Computed values

PuGe (space group Pnma, no. 62) / GGA-PBEsol / lattice parameter a 8.452 angstrom / b lattice parameter 3.981 angstrom / lattice constant c 5.249 angstrom / crystallographic density D_x 11.91 g/cm^3 / average nearest-neighbor distance ⟨d_NN⟩ 2.782 angstrom / minimum first-shell coordination distance d_min of Pu 2.941 angstrom